DFT results

Compound, Symmetry, System, Functional, Remark, Ionization energy [eV]
ordered Mg0.8Zn0.2Se, No. 160, "(11-20) facet, 6.2 Å thick film", N12-SX, -, 6.36
Ga2Se3, No. 12, "nanosheet, 2-layer slab", rVV10, -, 5.40
RbS2Sb, No. 2, "(010) facet, 9.2 Å thick film", TM, -, 4.90
ordered Hf0.6Ti0.4S0.4Se1.6, No. 12, "nanosheet, 1 monolayer", HSE06+D3(BJ), doubtful: this k-mesh is coarse for a metal, 5.95